Crystal	Space group	Theory	Result
MoP2 (molybdenum diphosphide)	C2/m	MACE-MPA-0 (machine-learned potential)	VRH shear modulus G 88.67 GPa; Young's modulus E in the Hill approximation 225.9 GPa
CHf2N4Zr3	R-3m	MACE-MPA-0 (machine-learned potential)	VRH shear modulus G 150.1 GPa; Young's modulus E in the Hill approximation 377.7 GPa; second-order elastic constant C11 452.3 GPa; second-order elastic constant C12 154.5 GPa; second-order elastic constant C13 174.2 GPa; second-order elastic constant C33 432.8 GPa